Calculated properties

an extra C atom in amorphous Ru72B28, mean over cells, without zero-point energy by RPBE on rescaled r²SCAN geometries (remark: not checked against measurements; for H in metallic glasses such barriers are mostly above the measured ones; a learned potential made the glass) => activation energy of permeation per atom, from diamond 1.83 eV
quartz-type GeO2, Ar interstitial (Ar_i) by HSE06 (remark: the guest may have taken a host atom's site) => distance between Ar and its nearest neighbor Ge in the +2 charge state 2.91 Å
thermal ALD of ScSi on Sc/Si-terminated ScSi(010) (axes c < a < b) from Sc(acac)3, then SiCl4, then H2, doses: 10 Pa for 2 s then 100 Pa for 10 s then 100 Pa for 10 s, with 5 s purges, acac: acetylacetonate by a mean-field microkinetic model on r²SCAN+rVV10//rev-vdW-DF2 (worse than guessing on published processes) (remark: this model missed its lab check; the model has no silicide that is richer in Si; the precursor already loosens a ligand as it lands; the model has no sink for the precursor's carbon, so any that stays limits growth; some by-products' volatility is assumed; saturation is unsure, as dense layers rebuild the surface; no growth of ScSi, with solid Sc2O3 favoured; that may be false, as this functional puts deposition too far uphill) => net growth per cycle (GPC) of Sc at 400 °C 0.00 atoms/nm²
amorphous In-Ga oxide (In:Ga = 1:2), O atom (bonded to 1 In and 2 Ga; 2.84 Å from the defect) at an O vacancy (charge 0; the missing O was bonded to 2 In and 1 Ga; nearest metals Ga at 1.5 Å, In at 1.8 Å, In at 2.3 Å, Ga at 3.4 Å and Ga at 3.4 Å) by HSE06 on r²SCAN geometries (remark: such values missed their lab check; a learned potential made the glass) => C_Q(¹⁷O) 5.46 MHz
GaN(0001) with 75% OH and 25% H2O on the top-layer Ga sites, Zn atom (in C2H5Zn; bonded to C, and to 3 O of the surface) of the adsorbed product of the step O-H* + ZnEt2 → O-ZnEt* + C2H6, adsorbate coverage of 0.95 per nm² by r²SCAN ΔSCF on r²SCAN+rVV10 geometries (remark: its lab check passed, but had no case like this; the slab has an unscreened polarization field; the surface is metastable, as it has a lower form; the slab's own field lowers the top's lines by roughly 0.2 eV against the substrate's; its calibration, in a metal, may not carry over; the product may have lower forms) => Zn 2p3/2 core ionization energy (relative to the vacuum level of the surface with no adsorbate, calibrated using one experimental peak) 1025.95 eV
fluorinated monoclinic HfO2(-111), with 18.3 F per nm², surface Hf atom (bonded to 3 O and 4 F, and to S of the adsorbate; 2.1 Å below the adsorbate-free surface's top heavy atom) beside intact adsorbed BuSH, coverage 0.76 per nm² by r²SCAN+rVV10 (remark: the surface is metastable, as it has a lower form; a bond of the surface opens) => shortest Hf–O bond length 1.95 Å, Hf-O bond length (max) 2.28 Å, shortest Hf–F bond length 2.05 Å, Hf-F bond length (max) 2.37 Å, hafnium–sulfur bond distance to the adsorbate 2.90 Å
free-standing (-111) slab of monoclinic (P21/c) Hf0.5Zr0.5O2 with 6 cation layers, Hf and Zr on alternating cation planes, unpassivated surfaces, 2 Ga_Hf and 1 V_O per 44 Å² supercell, dopants in the first (outermost) cation layer by r²SCAN+rVV10 (remark: not checked against measurements) => mean Δ bond vector, doped vs undoped, in cation layer 1 from the dopant-side face 0.75 Å, mean Δ bond vector, doped vs undoped, in cation layer 2 from the dopant-side face 0.09 Å, mean Δ bond vector, doped vs undoped, in cation layer 3 from the dopant-side face 0.02 Å, mean Δ bond vector, doped vs undoped, in cation layer 4 from the dopant-side face 0.01 Å, mean Δ bond vector, doped vs undoped, in cation layer 5 from the dopant-side face 0.00 Å, mean Δ bond vector, doped vs undoped, in cation layer 6 from the dopant-side face 0.00 Å
an extra Mg atom in amorphous W39Si23N38, relaxed from the largest voids, mean over sites by RPBE on r²SCAN geometries (remark: the same calculation in r2SCAN missed its lab check; a learned potential made the glass; the glass settled further at some sites; a lower path may be missing; single hops understate the barrier to diffusion) => min E_m (single hop) 1.92 eV, E_sol at the saddle point of the easiest hop, referenced to bulk Mg 1.09 eV
gaseous LaCl3(thf)⁻, doublet, anion of: trichloro(tetrahydrofuran)lanthanum by ωB97X-D3(BJ) => shortest La–Cl bond length (central atom to ligand) 2.682 Å, maximum La–Cl distance (central atom to ligand) 2.714 Å, La–O separation 2.653 Å, smallest chlorine–lanthanum–chlorine angle 105 °, maximum Cl-La-Cl angle 121 °, smallest chlorine–lanthanum–oxygen angle 76 °
bilayer of GaSe-type GaInS2 (S-Ga-In-S from the bottom) on PtSe2 in AbC BaaB stacking, stacking order: bottom → top, anions: uppercase, in-plane lattices: strained to match by optB86b-vdW (remark: not checked against measurements) => VBM relative to the vacuum level above -6.037 eV, CBM vs. vacuum (top surface) -4.784 eV
La–Y co-doped polar o-phase Hf0.5Zr0.5O2 (Pca2_1) with La on 6.25% and Y on 6.25% of cation sites, compensated by vacancies on 3.12% of O sites, zero pressure, one Hf14Zr14La2Y2O62 SQS by HSE06 (remark: not checked against measurements) => Hill-averaged bulk modulus 195 GPa, Hill shear modulus, G_H 89 GPa
gas-phase conversion of WCl5F to WCl4F2 via protonolysis by HF with release of HCl by transition-state theory with Eckart tunneling on PBE0-D3(BJ)//ωB97X-D3(BJ) (remark: the same calculation in ωB97M-V missed its lab check on rates) => log10 of the bimolecular rate constant in cm³/(molecule·s) at 100 °C (high-pressure limit) -24.5, log10 of the bimolecular rate constant in cm³/(molecule·s) at 200 °C (high-pressure limit) -22.1, log10 of the bimolecular rate constant in cm³/(molecule·s) at 300 °C (high-pressure limit) -20.5, log10 of the bimolecular rate constant in cm³/(molecule·s) at 400 °C (high-pressure limit) -19.4
aqueous conversion of [Ca(C4H5O6)(H2O)7]⁺ (square antiprismatic, singlet, ligand bound by 1 carboxyl O, protonated at alcohol O ×2 and carboxyl O) to [Ca(C4H5O6)(H2O)4]⁺ (capped trigonal prismatic, singlet, ligand bound by 1 alcohol OH and 2 carboxyl O, protonated at alcohol O, carboxyl O and coordinated alcohol O), balanced by liquid water; ligand, in any protonation state: L-tartrate by ωB97M-V/SMD//B3LYP-D4 with no outer waters (remark: not checked against measurements) => change in standard Gibbs free energy at 25 °C -12.0 kJ mol⁻¹
the gas-phase abstraction Al(CH3CH(CH3)O)(CH3)2 + F → Al(CH3CH(CH3)O)(CH2)(CH3) + HF by transition-state theory with Eckart tunneling on PW6B95-D3(BJ)//ωB97X-D3(BJ) (remark: in ωB97M-V at 300 °C it's limited by collisions, so only an upper bound; overstated, as the saddle lies below the reactants; the pair may be trapped as a complex) => log10 of the bimolecular rate constant in cm³/(molecule·s) at 100 °C (high-pressure limit) -9.3, log10 of the bimolecular rate constant in cm³/(molecule·s) at 200 °C (high-pressure limit) -9.2, log10 of the bimolecular rate constant in cm³/(molecule·s) at 300 °C (high-pressure limit) -9.2, log10 of the bimolecular rate constant in cm³/(molecule·s) at 400 °C (high-pressure limit) -9.1
H adatom on bare RuO2(110) by rev-vdW-DF2 => shortest interatomic distance to O at the equilibrium adsorption site (lowest in energy) 0.97 Å, perpendicular height over the clean surface's highest atom, in the most favorable site 0.98 Å, Bader charge in the ground-state adsorption site 0.55 e, adatom spin moment magnitude (Hirshfeld) at the preferred adsorption site 0.00 μ_B
the second transition state in the aqueous cleavage of the Si-O bond of Si(OH)3-OSiH3 (a cluster model of SiO2) by H3PO4, 1 further explicit water, etchant at 1 mol/L, associative path; at this point: H transfer by ωB97M-V/SMD//B3LYP-D4 => WBI of the Si–O bond to the leaving group 0.46, central Si atomic charge (IAO) 1.87 e, IAO partial charge of the leaving oxygen atom -0.93 e